Calculated properties

r2SCAN meta-GGA gives rhombohedral SrZnSe2O8 (space group R-3, No. 148) a magnitude of the Zn quadrupole coupling constant of 2.84 MHz, a highest Zn NQR frequency of 0.852 MHz, an electric field gradient V_zz at Se of -1.09 ×10²¹ V/m² and a η_Q(Se) of 0.00.
HSE06 hybrid DFT predicts that monoclinic lutetium titanate (space group C2/m, No. 12) has a calculated minimum vertical gap between the valence and conduction bands of 5.60 eV, a calculated E_g^SOC of 5.54 eV and a calculated smallest direct gap including spin–orbit coupling (SOC) of 5.58 eV.